HfVAl2 (P4/mmm) | DFT-r2SCAN | colour CIELAB (L*): 78 | colour CIELAB (a*): 1 | colour CIELAB (b*): 2 | colour CIELAB (C*): 2